DFT results

ωB97X-D3(BJ) predicts that the reactant complex (RC) of the protolysis SnCl2(g) + CH3CH2OH(g) → Sn(CH3CH2O)Cl(g) + HCl(g) (singlet spin state) has a H-Cl distance (bond that the reaction forms) of 2.52 Å and a H-Cl Mayer bond order (bond that the reaction forms) of 0.05.
ωB97X-D3(BJ) predicts that the reactant complex (RC) of the protolysis MoOCl4(g) + PH3(g) → MoO(PH2)Cl3(g) + HCl(g) (singlet spin state) has a H-Cl distance (bond that the reaction forms) of 3.32 Å and a H-Cl Mayer bond order (bond that the reaction forms) of 0.00.
ωB97X-D3(BJ) gives the reactant complex (RC) of the protolysis Ta(CH3)3Cl2(g) + HCOOH(g) → Ta(HCOO)(CH3)3Cl(g) + HCl(g) (singlet spin state) a H-Cl distance (bond that the reaction forms) of 2.14 Å and a H-Cl Mayer bond order (bond that the reaction forms) of 0.12.
ωB97X-D3(BJ) predicts that the reactant complex (RC) of the protolysis WO(CH3O)Cl3(g) + CH3OH(g) → WO(CH3O)2Cl2(g) + HCl(g) (singlet spin state) has a H-Cl distance (bond that the reaction forms) of 2.49 Å and a H-Cl Mayer bond order (bond that the reaction forms) of 0.02.
ωB97X-D3(BJ) gives the saddle point for the gas-phase IrCl3 + N2H4 → Ir(NH2NH)Cl2 + HCl protonolysis reaction (step 1 of 2 on the triplet surface) a H-Cl distance (bond that the reaction forms) of 1.94 Å and a H-Cl Mayer bond order (bond that the reaction forms) of 0.27.
ωB97X-D3(BJ) predicts that the reactant complex (RC) of the protolysis Ta(CH3O)(CH3)3Cl(g) + CH3OH(g) → Ta(CH3O)2(CH3)3(g) + HCl(g) (singlet spin state) has a H-Cl distance (bond that the reaction forms) of 3.22 Å and a H-Cl Mayer bond order (bond that the reaction forms) of 0.00.
ωB97X-D3(BJ) gives the transition state of the gas-phase protolysis TiCp(OH)Cl2 + H2O → TiCp(OH)2Cl + HCl (reaction path with 2S+1 = 1) a H-Cl distance (forming bond) of 1.75 Å and a H-Cl Mayer bond order (forming bond) of 0.36.